According to PET-OMat-S (machine-learned potential), Bi3 Th1 (space group No. 221) has a Poisson's ratio (Hill average) of 0.383, a longitudinal speed of sound in a polycrystal of 2.614 km/s, a transverse speed of sound in a polycrystal of 1.140 km/s and an elastic Debye temperature of 122.2 K.